DFT results

SrGaH5 (strontium gallium hydride) (F-43m), lattice parameters set to BaGaH5 values | TASK | computed minimum direct band gap 4.117 eV
Cs2Al2As2S (C2/m), under 8 GPa pressure | HSE06 | computed minimum direct band gap 2.322 eV